Computed values

Q: What does rev-vdW-DF2 give for SiCl* on Si-terminated PtSi(011) (setting with b < a < c) (remark: some starts fell apart, so it may be short-lived)?
A: The Bader net charge Q_ads is 0.44 e, the ΔWF on adsorption, 1.58 nm² per adsorbate is 0.02 eV and the upper end of the adsorbate's harmonic vibrational spectrum is 521 1/cm.